Calculated properties

With r²SCAN+rVV10, we obtain for MoO2Cl2 adsorbed on a full inhibitor layer of hexanethiol (bound by HexSH → C6H13* + S* + ½ H2; 2.6 per nm²), less one molecule per cell, on Mo(110) (clean surface) (surface cell area 1.54 nm²) (remark: the inhibitors move aside, over an unknown barrier) a shortest adsorbate–surface O–Mo distance (O of the adsorbate, Mo of the surface) of 2.02 Å, a min. d(Mo···Mo) between adsorbate and surface of 2.42 Å, an elevation of the precursor's Mo above the highest non-hydrogen atom of the undisturbed layer of -4.1 Å and an adsorbate net charge from Bader analysis of -1.89 e.